First-principles data

r2SCAN predicts that YIn2Sn in I-4m2 has a ΔH_f of -0.47 eV atom⁻¹.